First-principles data

compound	case	theory	remark	energy of formation for charge state -1 [eV]
interstitial F in amorphous InGaZnO4 (cooled at 3 K/ps)	at a site where it rests at charge -1 as a fluoride ion, with F bonded to Ga at 1.94 Å, In at 2.17 Å, Fermi level at the conduction band minimum, against ½F2	HSE06 (relaxed in HSE06)	a learned potential made the glass; not checked against measurements; one site in one model; includes a lasting rearrangement of the glass	-3.10